Simulation summary

non-crystalline In-Zn oxide of metal composition In:Zn = 1:5, O atom (bonded to 4 Zn; 3.48 Å from the defect) at an O vacancy holding one H (charge +1; as H on metal; the missing O was bonded to 4 Zn; nearest metals Zn at 1.9 Å, Zn at 2.0 Å, Zn at 2.1 Å, Zn at 3.1 Å and Zn at 3.1 Å) | HSE06 on r2SCAN geometries (remark: such values missed their lab check; a learned potential made the glass) | ¹⁷O quadrupole coupling C_Q (eQV_zz/h) 1.58 MHz